r²SCAN run on amorphous form of In2O3, O atom (neighbours In at 2.11 Å (which has 6 O), In at 2.11 Å (6 O), In at 2.16 Å (6 O), In at 2.35 Å (6 O)), quenched, defect-free, sample ID 4 (remark: not checked against measurements; a learned potential made the glass) finished: initial-state O 1s core-level binding energy shift relative to the O average in the defect-free film = 0.03 eV
RPBE ΔSCF on r2SCAN+rVV10 geometries run on bare Ir(111) surface, W atom (in C4O4W; bonded to 4 C, and to 3 Ir of the surface) of the adsorbed product of the step W(CO)5* → W(CO)4* + CO* (earlier: W(CO)6 dissociates at its bond to CO), surface coverage 0.98 nm⁻² (remark: its lab check passed, but had no case like this; its calibration, in a metal, may not carry over; the product may have lower forms; less sure for a transition metal in a compound) finished: tungsten 4f7/2 electron binding energy below the Fermi level after calibration against a single experimental peak = 30.98 eV
r2SCAN+rVV10 run on SiO2(101) (α-cristobalite, 4.9 single silanols/nm²), band of the O-H stretch of weakly hydrogen-bonded OH bonded to Hf and Si (one mode per cell) at the reacting site after the step Hf-O-H* + HfCl4 → Hf-O-HfCl3* + HCl (earlier: HfCl4 binds at O-H and loses Cl as HCl, then H2O replaces the grafted group's Cl with OH, releasing HCl (three times)), in-plane cell area of 1.6 nm² (remark: such values missed their lab check in r2SCAN+rVV10; the product may have lower forms; rough for a hydrogen-bonded group) finished: anharmonic frequency (Morse estimate) = 3339 1/cm
RPBE//rev-vdW-DF2 run on Ru(10-15): Ru(CH2C(CH)CH2)(CO)3* -> Ru(CO)3* + CH2C(CH)CH2* (remark: the barrier may be too low, as DFT didn't follow the whole path) finished: activation energy from the adsorbed reactant = 0.58 eV
B3LYP-D4/C-PCM run on first transition state in the aqueous cleavage of the Si-Si bond of SiH2(OH)-Si(SiH3)(GeH3)2 (a cluster model of SiGe) by OH⁻, 3 further explicit waters, etchant at 1 mol/L, direct path with no adduct; at this point: Si-O forms, Si-Si breaks and H transfer finished: distance between the central Si and the leaving Si = 2.423 angstrom, imaginary-mode frequency ν_i (magnitude) = 259 1/cm, incipient Si–O bond length = 2.210 angstrom, entering group–reaction centre–leaving group angle = 174 degrees
r2SCAN with HSE06 band edges + a hydrogenic model with r2SCAN's band mass run on rhombohedral ZnInGaO4 (space group R3m), Ge substituting for Ga (GeGa) (remark: the host's gap may be too narrow; this method missed its lab check) finished: donor level (1+/0) above E_v = 3.00 eV, donor ionization energy (1+/0) = 0.03 eV
r²SCAN run on amorphous 1:2:1 indium-gallium-zinc oxide, O atom (bonded to 1 In and 2 Ga; 2.81 Å from the defect) at interstitial H (charge -1; as a hydroxyl; nearest metals Ga at 2.5 Å, Ga at 2.6 Å, Zn at 2.6 Å, In at 2.8 Å and Ga at 2.8 Å) (remark: not checked against measurements; a learned potential made the glass; it may ionize in a larger cell; metals trap two of the electrons, and in HSE06 such forms are almost never as stable as charge +1; without the cell's charged background, about 0.2 eV higher per unit of positive charge; with the core hole its sign may differ) finished: initial-state O 1s core-level binding energy shift relative to the O average in the defect-free film = -0.34 eV, change in the atom's initial-state O 1s binding energy on introducing the defect = -0.20 eV
vdW-DF2 run on 1,2,4-triazole adsorbed on bare Mo(110), 0.89 intact molecules per nm² (remark: the same calculation in r2SCAN+rVV10 missed its lab check) finished: adsorption energy (negative if bound) = -1.07 eV